PBEsol run on Al7P4Sb3 in R3, No. 146 finished: lowest optical phonon at the zone centre (negative if imaginary) = 77.21 cm⁻¹, mean electronic relative permittivity = 10.33, long-wavelength refractive index (mean over directions) = 3.214